formula  space group  functional  shear modulus G [GPa]  tensile modulus [GPa]
triclinic Hf9O21TaTl  P-1  r2SCAN  72  186
ZnBe(CN2)2  I-42d  r2SCAN  29  79